Calculated properties

compound  space group  case  functional  remark  result
monoclinic TaNbN2  Cm, No. 8  -  r²SCAN+rVV10  -  D(E) averaged from about 0.2 eV below to about 0.2 eV above EF 0.234 states/eV per atom
tetragonal CoCuAl3  I4mm, No. 107  -  revPBE  -  D(E) averaged from about 0.2 eV below to about 0.2 eV above EF 0.384 states/eV per atom
tetragonal TiMoCu2  P4mm, No. 99  -  GGA-PBEsol  -  D(E) averaged from about 0.2 eV below to about 0.2 eV above EF 1.040 states/eV per atom; average electron speed at the Fermi level 2.188 10⁵ m/s; intraband plasma frequency ωp (isotropic average) 3.515 eV; ab-plane unscreened plasma frequency 3.614 eV; unscreened plasma frequency along c 3.308 eV; bulk resistivity × MFP, directional mean 11.21 10⁻¹⁶ Ω m²
tetragonal Mg6CdSn  P4/mmm, No. 123  -  GGA-PBEsol  -  D(E) averaged from about 0.2 eV below to about 0.2 eV above EF 0.429 states/eV per atom
θ-Ni2Si  P63/mmc, No. 194  -  GGA-PBE  -  D(E) averaged from about 0.2 eV below to about 0.2 eV above EF 0.577 states/eV per atom
δ′-NbN  P63/mmc, No. 194  -  PW91  -  D(E) averaged from about 0.2 eV below to about 0.2 eV above EF 0.206 states/eV per atom; average electron speed at the Fermi level 4.474 10⁵ m/s
TaGe2Sb  R3m  +1% biaxial strain in the (0001) plane  GGA-PBE  -  D(E) averaged from about 0.2 eV below to about 0.2 eV above EF 0.565 states/eV per atom; average electron speed at the Fermi level 3.512 10⁵ m/s; strain energy per atom 1.240 meV per atom; mean in-plane stress (negative in compression) 1.004 GPa
orthorhombic HfTa2ZrSi4  Pmm2, No. 25  +2% biaxial strain in the (001) plane, other dimensions held  rev-vdW-DF2  -  D(E) averaged from about 0.2 eV below to about 0.2 eV above EF 0.479 states/eV per atom
monoclinic BiVTe4  P2/m, No. 10  -2.4% biaxial strain in the (001) plane  GGA-PBEsol  -  D(E) averaged from about 0.2 eV below to about 0.2 eV above EF 0.544 states/eV per atom; spin polarization around the Fermi energy 31.09 %; maximum spin magnetic moment on a single atom 1.013 μB; strain energy per atom 7.173 meV per atom; mean in-plane stress (negative in compression) -1.700 GPa
cubic NbO  Pm-3m, No. 221  -1% biaxial strain in the (001) plane  DFT-LDA  -  D(E) averaged from about 0.2 eV below to about 0.2 eV above EF 0.376 states/eV per atom
cubic SnGe  F-43m, No. 216  -  optB88-vdW  -  D(E) averaged from about 0.2 eV below to about 0.2 eV above EF 0.046 states/eV per atom
cubic Nb3Ge  Pm-3m, No. 221  -  r²SCAN  -  D(E) averaged from about 0.2 eV below to about 0.2 eV above EF 0.846 states/eV per atom
InGaO3  R3m  on the lattice of InAlO3  RPBE  doubtful  D(E) averaged from about 0.2 eV below to about 0.2 eV above EF 0.137 states/eV per atom
monoclinic Fe2BSb  P21, No. 4  -  RPBE  -  D(E) averaged from about 0.2 eV below to about 0.2 eV above EF 0.638 states/eV per atom; spin polarization around the Fermi energy -40.12 %; maximum spin magnetic moment on a single atom 2.288 μB
Ni2GeSi  P21  -  DFT-LDA  -  D(E) averaged from about 0.2 eV below to about 0.2 eV above EF 0.342 states/eV per atom
tetragonal InSnTe2  P4/mmm, No. 123  -  DFT-LDA  -  D(E) averaged from about 0.2 eV below to about 0.2 eV above EF 0.419 states/eV per atom; average electron speed at the Fermi level 6.127 10⁵ m/s
WMo3  Cmmm  -  GGA-PBE  -  D(E) averaged from about 0.2 eV below to about 0.2 eV above EF 0.598 states/eV per atom; average electron speed at the Fermi level 7.174 10⁵ m/s
tetragonal Sr2RuSnO6  I4/m, No. 87  -  GGA-PBE  -  D(E) averaged from about 0.2 eV below to about 0.2 eV above EF 0.491 states/eV per atom; spin polarization around the Fermi energy -99.93 %; maximum spin magnetic moment on a single atom 1.068 μB
MoZrTaS6  -  2D form  r²SCAN  -  D(E) averaged from about 0.2 eV below to about 0.2 eV above EF 0.283 states/eV per atom; spin polarization around the Fermi energy 11.12 %; maximum spin magnetic moment on a single atom 1.827 μB
hexagonal Ni2In  P63/mmc  -  PW91  doubtful  D(E) averaged from about 0.2 eV below to about 0.2 eV above EF 0.618 states/eV per atom
trigonal GeSn2C3  P3m1, No. 156  at 2 GPa  rev-vdW-DF2  -  D(E) averaged from about 0.2 eV below to about 0.2 eV above EF 0.253 states/eV per atom
hexagonal WGe  P-6m2, No. 187  -  rSCAN  -  D(E) averaged from about 0.2 eV below to about 0.2 eV above EF 0.278 states/eV per atom; average electron speed at the Fermi level 4.939 10⁵ m/s
hexagonal La2In  P63/mmc, No. 194  on the lattice of Gd2In  GGA-PBE  -  D(E) averaged from about 0.2 eV below to about 0.2 eV above EF 1.277 states/eV per atom
HfMoNbN3  Imm2  at 16 GPa  GGA-PBEsol  -  D(E) averaged from about 0.2 eV below to about 0.2 eV above EF 0.385 states/eV per atom